First-principles data

Task: estimate the GLLB-SC result for ordered In0.5Al0.5P in P-4m2, #115 ((100) plane strained biaxially by +2.4%).
Answer: directionally averaged hole effective mass (harmonic mean) 0.297 m₀

Task: estimate the GLLB-SC result for BGa3P4 in P-43m, #215.
Answer: directionally averaged hole effective mass (harmonic mean) 0.326 m₀

Q: What does DFT-PBEsol give for ordered Ga0.5Al0.5N in R3m, #160 (P = 4.5 GPa)?
A: The directionally averaged hole effective mass (harmonic mean) is 0.523 m₀.

Q: What does DFT-r2SCAN give for half-Heusler AsCoTi in F-43m, #216 (remark: doubtful)?
A: The directionally averaged hole effective mass (harmonic mean) is 0.668 m₀.

Q: What does GLLB-SC give for rock-salt CaO in Fm-3m (+1.6% uniaxial strain along [111])?
A: The directionally averaged hole effective mass (harmonic mean) is 0.959 m₀.

Q: What does DFT-PBEsol give for MgZn2SSe2 in I-4m2?
A: The directionally averaged hole effective mass (harmonic mean) is 0.348 m₀, the modulus of rigidity (Hill average) is 23.10 GPa, the aggregate Young's modulus Y (VRH) is 61.70 GPa, the elastic stiffness constant C11 is 103.1 GPa and the elastic stiffness constant C12 is 30.83 GPa.

Q: What does DFT-r2SCAN give for cubic perovskite CsF3Hg (P = 2.5 GPa) (remark: doubtful)?
A: The directionally averaged hole effective mass (harmonic mean) is 0.841 m₀.

Q: What does PW91 give for rock-salt BaS in Fm-3m (+1% biaxial strain in the (001) plane)?
A: The directionally averaged hole effective mass (harmonic mean) is 0.604 m₀.

Q: What does vdW-DF-C09 give for B2NP in I-42d, #122?
A: The directionally averaged hole effective mass (harmonic mean) is 1.029 m₀.

Q: What does GLLB-SC give for boron nitride (BN) in F-43m, #216 ((110) plane strained biaxially by -2%)?
A: The directionally averaged hole effective mass (harmonic mean) is 0.499 m₀.

Q: What does PBE+D3 give for B2AsSb in R3m?
A: The directionally averaged hole effective mass (harmonic mean) is 0.225 m₀.

Q: What does DFT-r2SCAN give for vacancy-ordered double perovskite cesium tin(IV) chloride ((001) plane strained biaxially by +1%) (remark: doubtful)?
A: The directionally averaged hole effective mass (harmonic mean) is 1.902 m₀.

Q: What does mBJ give for lithium azide (LiN3) in R-3m, #166 (remark: doubtful)?
A: The directionally averaged hole effective mass (harmonic mean) is 2.463 m₀.

Task: estimate the DFT-PBEsol result for NaO2Tl in R-3m, #166.
Answer: directionally averaged hole effective mass (harmonic mean) 1.096 m₀

Task: estimate the DFT (LDA) result for BaSb2O6 in P-31m (remark: doubtful).
Answer: directionally averaged hole effective mass (harmonic mean) 2.440 m₀

Q: What does DFT-PBEsol give for ordered K0.5Na1.5O in Pn-3m, #224 (remark: doubtful)?
A: The directionally averaged hole effective mass (harmonic mean) is 4.666 m₀.